DFT results

beta-Si3N4 [P63/m], B on Si's site next to B on Si's site, in its lowest form at each charge; r2SCAN meta-GGA (remark: the pair may not be bound; not checked against measurements); lowest of the three principal elastic dipole components, charge -2, Fermi level pinned to the VBM (positive = lattice dilation) -21.8 eV; intermediate principal double-force moment of the defect (elastic dipole, positive = expansive), charge -2, Fermi level at the top of the valence band -20.9 eV; elastic dipole tensor, max. principal value (q = -2, EF at VBM, > 0 for expansion) -20.4 eV
gaseous tetrakis(diethylamido)zirconium (Zr(NEt2)4), Zr atom (bonded to 4 N), isolated molecule; PBEsol ΔSCF on r²SCAN+rVV10 geometries (remark: its lab check passed, but lacked some of these elements; less sure for a transition metal in a compound); ΔBE(Zr 3d5/2) vs. gas-phase ZrCl4 (reference Zr bonded to 4 Cl) -4.14 eV
the gas-phase ion-pair formation e⁻ + InMe2Br → InMe2⁺ + Br⁻ + e⁻; B2GP-PLYP-D3(BJ)//ωB97X-D3(BJ) (remark: not checked against measurements); thermochemical threshold Eth(0 K) 6.36 eV
aluminum [Fm-3m], (111) cleavage through a layer of substitutional S on Al sites, 3.63 S per nm² or 1 per 4 primitive cells of the plane, neutral cell, cut between atomic planes 2.30 Å apart; r2SCAN meta-GGA; rigid-body separation energy E_sep at a crack opening of 0.25 Å 0.097 J/m^2; rigid-body separation energy E_sep at a crack opening of 0.45 Å 0.255 J/m^2; rigid-body separation energy E_sep at a crack opening of 0.49 Å 0.289 J/m^2; rigid-body separation energy E_sep at a crack opening of 0.65 Å 0.422 J/m^2; rigid-body separation energy E_sep at a crack opening of 0.9 Å 0.610 J/m^2; rigid-body separation energy E_sep at a crack opening of 1.4 Å 0.885 J/m^2
isolated neutral S–Lu diatomic system, lowest electronic state found, relative to the separate atoms; scalar-relativistic CCSD(T) (remark: not checked against measurements); interaction potential at an internuclear distance of 0.45 Å 2202.7 eV; interaction potential at an internuclear distance of 0.5 Å 1581.3 eV; interaction potential at an internuclear distance of 0.6 Å 857.7 eV; interaction potential at an internuclear distance of 0.7 Å 502.2 eV; interaction potential at an internuclear distance of 0.8 Å 310.6 eV; interaction potential at an internuclear distance of 0.9 Å 194.8 eV
hafnium silicate [I41/amd], Al substituting for Si, charge 0, spin 1/2, about Cs symmetry, nucleus: O with 1 Si at 1.63 Å and 2 Hf at 2.11 to 2.30 Å, 2.79 Å from the atom with the most spin, mean of 2 alike; r²SCAN on HSE06 geometries (remark: a lower, rearranged state exists); ¹⁷O NQCC 2.57 MHz; integrated spin magnetization in the atom's Voronoi volume 0.036 electrons
SiFI2* -> SiFI* + I* on RhSi(011) with the MnP structure, Si-terminated, in the b < a < c setting; harmonic transition-state theory on r²SCAN+rVV10//rev-vdW-DF2 (remark: the same calculation in rev-vdW-DF2 missed its lab check on barriers; no saddle was found on the path); log10 of the backward rate constant in site⁻¹ s⁻¹ at 300 °C and unit coverages 8.3
CuAl2 [I4/mcm], N migration by the interstitial mechanism; r²SCAN+rVV10 on rescaled r²SCAN geometries (remark: not checked against measurements); activation energy for migration along [001] neglecting zero-point energy 1.78 eV; ZPE-corrected migration barrier in the [001] direction (ZPE from r2SCAN) 1.74 eV
w-GaN:Yb with Yb at 4.17% of cation sites, stress-free, one quasi-random Ga46Yb2N48 cell, single domain; r²SCAN+rVV10 (remark: not checked against measurements); piezoelectric stress constant e33 0.89 C m⁻²; piezoelectric stress constant e31 -0.46 C m⁻²; piezoelectric stress constant e15 -0.32 C m⁻²; clamped-film piezoelectric coefficient e31,f -0.71 C m⁻²
vacancy-compensated Be-doped Pca2₁ HfO2, Be on 9.38% of cation sites and vacancies on 4.69% of O sites, stress-free, one quasi-random Hf29Be3O61 cell, lowest unconstrained path found for polarization reversal in 32 formula units; HSE06 on r²SCAN+rVV10 geometries (remark: not checked against measurements; the polar phase is strongly distorted; a more distorted form of the stress-free polar phase is lower); barrier height for polarization switching 40.2 meV per formula unit
amorphous InGaZnO4 (quenching rate = 270 K/ps) containing one interstitial O2 molecule, at a site beside a void where it rests at charge 0 as a triplet O2 molecule, with O bonded to no metal, and O bonded to no metal, Fermi level at the conduction band minimum, against O2 gas; HISS (remark: a learned potential made the glass; not checked against measurements, and a related check on crystals missed; without dispersion; one site in one model; includes a lasting rearrangement of the glass); defect formation energy E^f[X^q] for q = -1 -0.35 eV; defect formation energy E^f[X^q] for q = -2 -1.05 eV
bare Co(0001), ordered monolayer of the phosphonic acid C12H27O3P (R-PO(OH)2 → RPO3* + H2, R = dodecyl), 4.76 molecules per nm², 1 per cell; r²SCAN+rVV10 on rev-vdW-DF2 geometries (remark: this kind of calculation missed its lab check; such changes were mostly too negative); ΔΦ -1.87 eV
gaseous GaMe(OiPr)⁺, singlet, cation of: isopropoxo(methyl)gallium; ωB97X-D3(BJ); center-to-ligand Ga-C separation 1.904 Å; r(Ga-O) 1.705 Å; C-Ga-O bond angle 173 degrees
SiH2I2(ads) → SiH2I(ads) + I(ads) on Si-terminated NiSi2(111); rev-vdW-DF2; TS I···Si distance (bond cleavage) 2.54 Å; imaginary frequency of the transition state (magnitude, rigid slab) 100 1/cm; net QTAIM charge on the adsorbate in the transition state -0.12 e; zero-point vibrational energy correction to the forward reaction barrier -0.03 eV
titanium disilicide [Fddd], Sb substituting for Ti, with a the shortest axis and c the longest; RPBE (remark: not checked against measurements); ΔEf relative to the most stable Sb site (Ti-rich limit set by E_f = 0 for a native defect) 4.75 eV; ΔEf relative to the most stable Sb site (Si-rich limit set by E_f = 0 for a native defect) 0.00 eV; formation energy relative to the most stable Sb site, at the midpoint of the chemical potential range 2.22 eV
*CHC → *C2 + *H over Ir(111); r²SCAN+rVV10//rev-vdW-DF2 (remark: the same calculation in rev-vdW-DF2 missed its lab check); intrinsic activation energy of the surface step, from the adsorbed reactant 1.44 eV
monoclinic ZrO2 [P21/c], Te on O's site, on the O site with 3 Zr neighbours at a mean 2.09 Å, net spin 0 μB at charge 0 and 1 μB at charge -1; HISS (remark: the host also self-traps holes; such values missed their lab check); emission FWHM at 0 K for hole capture in charge state -1 0.53 eV
bare m-HfO2(-111), band of the symmetric C-H stretch of CH3 bonded to Si (3 modes per cell) at the reacting site after the step SiMe3(NMe2) → SiMe3* + NMe2*, 1.3 nm² cell; r²SCAN+rVV10 (remark: the product may have lower forms); mean length of the bonds involved in the stretch 1.095 Å; interatomic force constant along the bond axis, from the Cartesian Hessian 29.8 eV/Å²
w-AlN:In with In at 16.7% of cation sites, (0001) film at +2% biaxial strain, one quasi-random Al40In8N48 cell; r2SCAN meta-GGA (remark: the same calculation in r2SCAN+rVV10 missed its lab check); kt2 (electromechanical coupling) 9.2 %
non-crystalline Ga-Zn oxide of metal composition Ga:Zn = 5:1, Zn atom (bonded to 5 O; to 4 O without the defect; 2.72 Å from the defect) at interstitial H (charge -1; as a hydroxyl; nearest metals Ga at 2.6 Å, Zn at 2.7 Å, Ga at 3.1 Å, Ga at 3.2 Å and Ga at 3.3 Å); LAK on r²SCAN geometries (remark: such values missed their lab check; a learned potential made the glass; metals trap two of the electrons, and in HSE06 such forms are almost never as stable as charge +1; includes a lasting rearrangement of the glass); ⁶⁷Zn quadrupole coupling constant (C_Q) 15.8 MHz
ionizing collision of an electron with a free SBr2 molecule producing SBr + Br⁺ + 2e; B2GP-PLYP-D3(BJ)//ωB97X-D3(BJ) (remark: not checked against measurements); thermochemical threshold Eth(0 K) 13.66 eV
[InF2(H2O)4]+ in aqueous media, octahedral, singlet; ωB97M-V/SMD//B3LYP-D4 with no outer waters (remark: a structure keeps a stray imaginary mode); highest occupied molecular orbital (HOMO) energy -12.253 eV; E(LUMO) (may correspond to a diffuse state) 0.030 eV; continuum solvation free energy ΔG_solv -375.4 kJ mol⁻¹; μ about the COM 5.06 D
Mo3S4 [R-3], r2SCAN structure; r²SCAN + Boltzmann transport with a constant mean free path (remark: not checked against measurements); three-axis average of the transverse orbital MR at a field-mean free path product of 100 T nm 2.0 %; three-axis average of the transverse orbital MR at a field-mean free path product of 1000 T nm 55 %; longitudinal orbital MR (three-axis average, field × mean free path = 100 T nm) 1.0 %; longitudinal orbital MR (three-axis average, field × mean free path = 1000 T nm) 24 %
the reaction SiH2SiH2* → 2 SiH2* on Si-terminated TiSi(210) (axes b < c < a); rev-vdW-DF2 (remark: this method missed its lab check; the saddle has no imaginary mode on a rigid slab); intrinsic activation energy of the surface step, from the adsorbed reactant 0.79 eV
silicon carbide [P63mc], substitutional Zr on the Si site at the (3,1) single Shockley stacking fault on the (0001) plane, 4H polytype, Zhdanov numbers counted towards the Si face, charge 0, relative to its cubic site in the bulk; r²SCAN (VASP) (remark: not checked against measurements); site energy E_site in cubic (ABC) stacking at a distance of 0.9 Å from the central plane of the fault in the anion-face direction 0.232 eV; relative energy of the site with local hexagonal stacking 1.6 Å from the fault midplane on the cation-face side 0.221 eV; site energy E_site in cubic (ABC) stacking at a distance of 3.5 Å from the central plane of the fault in the anion-face direction 0.011 eV; relative energy of the site with local hexagonal stacking 4.1 Å from the fault midplane on the cation-face side -0.006 eV; relative energy of the site with local hexagonal stacking 14.2 Å from the fault midplane on the cation-face side 0.254 eV
amorphous Al2O3/bixbyite In2O3(001) heterostructure containing a near-interface Al_In center with extra H, 3.7 Å into the bixbyite In2O3 from interface 1; HSE06 hybrid DFT (remark: one site in one model; shallow levels aren't counted); thermodynamically stable charge state for all Fermi levels in the gap of bixbyite In2O3 1 e
gaseous BFI⁺, singlet, cation of: fluoroiodoboron; ωB97X-D3(BJ); Hirshfeld charge q(B) 0.49 e; Hirshfeld charge q(F) 0.03 e; Hirshfeld charge q(I) 0.48 e
LaZn2 [Imma], r2SCAN structure, axes a < c < b; LAK + Boltzmann transport with a constant mean free path (remark: the same calculation in r2SCAN missed its lab check); ordinary RH at 295 K (H ∥ a, low-field limit, negative if electron-like) 0.080 ×10⁻¹⁰ m³/C; low-field Hall coefficient R0 for H ∥ b at T = 295 K -1.71 ×10⁻¹⁰ m³/C; ordinary Hall resistivity per unit field ρH/B at 295 K for weak B along c (negative for electron-like conduction) 4.23 ×10⁻¹⁰ m³/C; 295 K ordinary Hall coeff. (low field, avg. over directions, − for electrons, + for holes) 0.865 ×10⁻¹⁰ m³/C
N atom at an interstitial site inside a suspended 1T-SnSe2 monolayer; HSE06 hybrid DFT (remark: the defect holds the carrier little better than the perfect sheet does; the same atoms are lower as another defect; such values missed their lab check); double donor level (2+/+) above Ev -0.18 eV; double donor level (2+/+) below Ec 1.71 eV; (+2/+1) transition level referenced to vacuum -6.76 eV
interstitial O in amorphous In-Ga-Zn oxide (In:Ga:Zn = 5:1:3), at a site where it rests at charge 0 as a peroxide ion, with O bonded to Zn at 1.97 Å, In at 2.35 Å, and O bonded to In at 2.11 Å, In at 2.16 Å, Fermi level at the conduction band minimum, against ½O2; HSE06 hybrid DFT (remark: a learned potential made the glass; not checked against measurements, and a related check on crystals missed; one site in one model); defect formation energy E^f[X^q] for q = 0 1.21 eV; defect formation energy E^f[X^q] for q = -2 0.09 eV
the reaction CHCHC* → C2H2* + C* on Mo/N-terminated β-Mo2N(001); RPBE//rev-vdW-DF2 (remark: the surface itself rearranges); intrinsic activation energy of the surface step, from the adsorbed reactant 0.68 eV
the aqueous cleavage of the Si-N bond of SiF3-N(SiH3)2 (a cluster model of silicon nitride) by water (helped by H3PO4), 3 further explicit waters, etchant at 1 mol/L, associative path; PBE0-D3(BJ)/SMD//B3LYP-D4 (remark: this method missed its lab check); free energy of the Si–N bond-breaking transition state TS4 relative to the isolated reactants at 25 °C 17.3 kJ mol⁻¹; G_rel of the product complex (25 °C, reference: infinitely separated reactants) -11.4 kJ mol⁻¹